Computed values

* Cu4Au2Al (space group Cmmm): r²SCAN shear modulus 41.1 GPa, tensile modulus 112 GPa, Poisson ratio (ν) 0.36, mass density 11.3 g/cm3, bulk modulus B 133 GPa, A_U 1.3